Calculated properties

We ran r2SCAN+U with spin-orbit coupling on Mn2Fe2OsF15 in R-3c and found that its canting angle is 0.00 ° and its weak moment per magnetic atom is 0.000 μB.